Computed values

At the r2SCAN on r2SCAN+rVV10 geometries level, a surface O atom (bonded to H and Zr; accepting an H bond from O; 0.4 Å above the adsorbate-free surface's top heavy atom) beside intact adsorbed SiH(NMe2)3 on ZrO₂(1̄11) (monoclinic, hydroxylated, bridging OH at 4.5 nm⁻²) (coverage 0.75 per nm²) (remark: a bond of the surface opens) shows a ground-state Bader charge of O of -1.29 e and a QTAIM charge of O in the presence of the core hole, including the hole's charge of -0.81 e. At the rev-vdW-DF2 level, the band of the umbrella of CH3 bonded to O (2 modes per cell) at the reacting site after the step O-H* + O-Hf(OMe)3* → (O)2Hf(OMe)2* + MeOH (earlier: Hf(OMe)4 monomer binds at O-H and loses OMe as MeOH) on a-SiO₂ (4.1 OH/nm²) (1.5 nm² cell) (remark: not checked against measurements; one small patch, and a learned potential made the glass; the product may have lower forms) shows an out-of-plane IR intensity per cell of 2.1 km/mol. At the LAK on r2SCAN geometries level, an O atom (bonded to 1 In, 1 Ga and 1 Zn at 1.85 to 2.21 Å) in amorphous indium gallium zinc oxide with an atomic ratio of In:Ga:Zn = 3:1:1 (defect-free, quenched sample 7) (remark: such values missed their lab check; a learned potential made the glass) shows a nuclear quadrupole coupling constant C_Q of ¹⁷O of 5.25 MHz. According to LAK on r2SCAN geometries, a Zn atom (neighbours O at 1.93, 1.97 and 2.06 Å; H at 1.70 Å; nearest metal Zn at 2.79 Å; 1.7 Å from the defect) at an O vacancy holding two H (charge +2; as one H on metal and a hydroxyl; the missing O was bonded to 2 In and 2 Zn; nearest metals Zn at 1.9 Å, In at 2.1 Å, Zn at 2.6 Å, In at 3.0 Å and In at 3.6 Å) in amorphous ternary oxide containing indium and zinc in a mole ratio of 1 to 1 (remark: such values missed their lab check; a learned potential made the glass; the sign means little, as η is near 1) has a C_Q(⁶⁷Zn) of 13.3 MHz and a quadrupolar asymmetry of 0.93.